First-principles data

LAK with a full core hole on r²SCAN geometries predicts that an O atom (neighbours In at 1.99 Å (which has 5 O), In at 2.07 Å (5 O), In at 2.11 Å (5 O)) in amorphous indium-zinc oxide (5:1 In:Zn) (undefected host, quenched structure no. 2, broadening width 1 eV, energies corrected to reproduce the experimental peak in ZnO) (remark: such values missed their lab check; a learned potential made the glass) has a photon energy at which the O K-edge absorption cross section first reaches 0.25 Mb of 531.26 eV, an E_centroid (O K-edge XAS, 528–548 eV) of 538.41 eV, an O K-edge XAS peak position (1st of 4 peaks) of 533.2 eV, an O K-edge absorption peak energy (2nd of 4 peaks) of 537.9 eV, an oxygen K-edge NEXAFS peak position (3rd peak out of 4) of 540.2 eV and a X-ray absorption peak energy Ep (O K edge, 4th of 4 peaks) of 544.8 eV. r²SCAN predicts that a Ga atom (bonded to 4 O; 3.63 Å from the defect) at interstitial H (charge -1; as H on metal; nearest metals Zn at 1.6 Å, Zn at 1.7 Å, Zn at 2.9 Å, Zn at 3.1 Å and Ga at 3.2 Å) in amorphous gallium-zinc oxide (1:2 Ga:Zn) (remark: such values missed their lab check; a learned potential made the glass; usually not the lowest form at this charge) has a NQCC C_Q for Ga-71 of 5.6 MHz and a η (EFG) of 0.86.